First-principles data

With HSE06, we obtain for monoclinic Li2ThGeSe2S2 (space group No. 10) (remark: doubtful: the cell and its end members may not have kept one structure) an excess enthalpy over a mechanical mixture of P2/m Li2ThGeSe4 and P2/m Li2ThGeS4 of 28.36 meV per atom.